{"compound": "MnV2O5", "space_group": "Cmcm", "method": "r2SCAN+U", "density [g/cm³]": 4.30, "energy above competing phases [meV/atom]": 24}
{"compound": "Ca2CrTaO6", "space_group": "P21/c", "method": "r2SCAN+U", "density [g/cm³]": 5.92, "energy above competing phases [meV/atom]": -28}
{"compound": "Zn5SeS4", "space_group": "I-4m2", "method": "r2SCAN+rVV10", "density [g/cm³]": 4.45, "energy above competing phases [meV/atom]": 6, "cohesive energy [eV/atom]": 3.28}
{"compound": "In3AlAs4", "space_group": "P-43m", "method": "r2SCAN+rVV10", "density [g/cm³]": 5.23, "energy above competing phases [meV/atom]": 8, "cohesive energy [eV/atom]": 3.40}